Calculated properties

## amorphous form of InGaZnO4, Zn atom (neighbours O at 1.96, 2.03, 2.05 and 2.25 Å; H at 1.77 Å; nearest metal In at 2.95 Å; 1.77 Å from the defect) at an O vacancy holding one H (charge -1; as H on metal; the missing O was bonded to 2 In, 1 Ga and 1 Zn; nearest metals In at 1.8 Å, Zn at 1.9 Å, Ga at 2.3 Å, In at 2.6 Å and Zn at 3.0 Å)
HSE06 ΔSCF on r²SCAN geometries results
remark: not checked against measurements; a learned potential made the glass; it may ionize in a larger cell; metals trap two of the electrons, and in HSE06 such forms are almost never as stable as charge +1; without the cell's charged background, about 0.2 eV higher per unit of positive charge
ΔEB(Zn 2p) with respect to the pristine-film Zn average: -0.55 eV

## gallium zinc oxide (amorphous, 1 Ga per 2 Zn), O atom (bonded to 2 Ga and 1 Zn; 3.45 Å from the defect) at an O vacancy (charge +2; the missing O was bonded to 1 Ga and 2 Zn; nearest metals Ga at 1.9 Å, Zn at 2.6 Å, Zn at 3.0 Å, Ga at 3.0 Å and Zn at 3.6 Å)
r²SCAN results
remark: not checked against measurements; a learned potential made the glass; without the cell's charged background, about 0.2 eV higher per unit of positive charge; with the core hole its sign may differ
O 1s XPS binding energy shift (initial-state approximation) referenced to the mean of all O sites in the defect-free film: -0.15 eV
O 1s binding energy shift in the initial-state approximation, relative to the same atom without the defect: -0.10 eV

## fluorinated monoclinic ZrO2(001), with 7.5 bridging F per nm², recoil ejection of Zr from the surface, kick along the outward normal to the Zr atom, which has 4 Zr-O and 2 Zr-F bonds to the surface and lies 1.14 Å below the highest atom, 1.07 nm² cell at 0 K
RPBE on r²SCAN geometries results
remark: not checked against measurements; the free atom's calculated spin isn't the real one's
neutral Zr removal energy at frozen geometry: 22.45 eV

## reaction H2* → 2 H* on Cl-precovered (9.5 nm⁻²), Si-terminated NiSi2(111), slab cell with a surface area of 1.15 nm²
r²SCAN+rVV10//rev-vdW-DF2 results
remark: the same calculation in rev-vdW-DF2 missed its lab check on clean surfaces' barriers; the surface itself rearranges; DFT didn't follow the whole path
barrier height from the adsorbed reactant to the transition state: 0.94 eV
reverse activation barrier from the separately adsorbed products: 1.26 eV
apparent activation energy relative to the gas-phase reactant: 0.89 eV
ΔETS relative to the clean surface (gas-phase reference for both): 0.15 eV

## bare wurtzite ZnO(10-10), surface Zn atom (bonded to 3 O, and to O of the adsorbate; 0.1 Å above the adsorbate-free surface's top heavy atom) beside the adsorbed product of the step MeOH → OMe* + H* (MeOH dissociates at a bond to H), coverage 0.75 per nm²
r²SCAN on r²SCAN+rVV10 geometries results
remark: the product may have lower forms
ground-state QTAIM charge of Zn: 1.29 e
Bader charge on core-ionised Zn, counting the hole's positive charge: 1.86 e

## Cl-Si(100)(2×1) with one Si-Cl bond on each dimer atom, one impact of a neutral 50 eV Kr atom, along the normal, straight-in line passing 1.91 Å from Si (z = −1.2 Å) and 0.14 Å from Si (z = −2.5 Å), z from the top, slab at 0 K, when the projectile feels its largest force
RPBE on r²SCAN geometries results
remark: not checked against measurements; one trajectory, not a mean
potential energy V (zero for the slab at rest with the projectile far away): 18.58 eV

## a-In–Ga–Zn–O with cation ratio In:Ga:Zn = 2:3:1, O atom (bonded to 1 In and 2 Ga; to 3 Ga without the defect; 2.80 Å from the defect) at an O vacancy (charge +2; the missing O was bonded to 1 In and 2 Ga; nearest metals Ga at 2.0 Å, In at 2.0 Å, Ga at 3.0 Å, Ga at 3.1 Å and Ga at 3.5 Å)
HSE06 on r²SCAN geometries results
remark: such values missed their lab check; a learned potential made the glass
NQCC C_Q for ¹⁷O: 5.89 MHz

## a single W adatom on TiN(111), with a full layer of NH in the places of the next N
r²SCAN+rVV10 results
remark: this method missed its lab check on barriers; the adatom is metastable, as it's lower once it enters or rearranges the surface; it may sink or react before it hops; it has partly or wholly broken a bond of the surface; an idealized termination
hopping barrier along the easiest diffusion direction: 1.833 eV

## reactant complex of the gas-phase abstraction Rh(EtCp)(chd) + Br → Rh(cyclo[C(CH2CH2)CHCHCHCH])(chd) + HBr, doublet; chd: 1,3-cyclohexadiene
ωB97M-V//ωB97X-D3(BJ) results
remark: not checked against measurements
ΔH(298 K) relative to separated reactants: -98.0 kJ mol⁻¹

## C (Fd-3m), Co on C's site, net spin 2 μB at charge -1 and 3 μB at charge -2
DD-r²SCAN results
remark: such values missed their lab check
emission FWHM at 0 K for electron capture in charge state -1: 0.27 eV
PL band width W(0 K) for hole capture by the -2 state: 0.25 eV

## rutile TiO2 (P42/mnm), Pd on Ti's site, charge +1, spin 1/2, about C1 symmetry, nucleus: Ti with 6 O at 1.80 to 2.16 Å, 2.16 Å from the atom with the most spin
r²SCAN on HSE06 geometries results
remark: a lower, rearranged state exists
spin density integrated over the atom's Voronoi cell: -0.015 electrons

## monoclinic HfO2 (P2_1/c), calcium–nitrogen complex (Ca(Hf)–N(O)), charge -2, spin 1/2, on the O site with 4 Hf at a mean 2.20 Å, about C1 symmetry, nucleus: O with 3 Hf at 2.11 to 2.16 Å and 1 Ca at 2.28 Å, 2.76 Å from the atom with the most spin
PBEsol on HSE06 geometries results
a_iso(¹⁷O): -8.03 MHz
anisotropic ¹⁷O hyperfine coupling constant b (A∥ = a + 2b): -4.77 MHz
¹⁷O nuclear quadrupole coupling e²Qq/h: 1.52 MHz
spin density integrated over the atom's Voronoi cell: 0.028 electrons

## N5 Ta4 (I4/m), O bound to the Ta vacancy, O in a Ta vacancy surrounded by 3 Ta and 1 N, N host atoms displaced from ideal sites, vacancy creation included, O supplied from O2 gas, removed Ta to pure Ta
r²SCAN+rVV10 on rescaled r²SCAN geometries results
remark: not checked against measurements
solution energy without ZPE correction: 1.96 eV
ΔE_sol (with r2SCAN ZPE correction): 1.99 eV

## alpha-GaN, ruthenium-for-gallium substitution (Ru(Ga)), charge 0, spin 1/2, about Cs symmetry, nucleus: Ru with 4 N at 2.00 to 2.04 Å, part of the defect and with the most spin
DD-PBE0 on HSE06 geometries results
remark: not checked against measurements
quadrupolar coupling constant of ruthenium-101: -165 MHz

## reaction Rh(C2H4)2* → Rh(C2H4)* + C2H4* on Al/Rh-terminated RhAl(110) precovered with 4.0 Al(CH3) per nm², slab cell with a surface area of 1.01 nm²
harmonic transition-state theory on r²SCAN+rVV10//rev-vdW-DF2 results
remark: the same calculation in rev-vdW-DF2 missed its lab check on clean surfaces' barriers; the layer rearranges into a lower form than its reference
log10 kb (s⁻¹ per site, unit coverages) at 300 °C: -2.4

## Si3N4 on the polar planes of GaN, N atom (bonded to 4 Ga at 1.94 to 1.99 Å; 3.1 Å from the defect's centre; 6.0 Å into the GaN from the interface at the N face (000-1) of GaN) at an N vacancy (charge 0; spin moment 1 μB; 6.0 Å into the GaN from the interface at the N face (000-1) of GaN) in a stack
PBEsol ΔSCF on HSE06 geometries results
remark: atoms' shifts narrowly missed their lab check; one small model of the interface; the mean of any spin-split line
N 1s binding energy shift with respect to the same atom without the defect: -0.01 eV